CaGe2O5 (P-1) / DD-r2SCANH with spin-orbit coupling / calculated bandgap 6.20 eV
MgZnSeS (P3m1) / DFT-HSE06 / calculated bandgap 3.05 eV